Computed values

compound & symmetry & functional & result \\
\hline
PbOs(PO$_4$)$_2$ & #12 & r2SCAN & spacing between the uppermost valence band and the next one of like spin 0.51 eV \\
Ba$_2$ScPt$_4$Ga$_3$ & #115 & r2SCAN & wavelength at the reflectance minimum 410 nm; reflectivity at the dip 35 % \\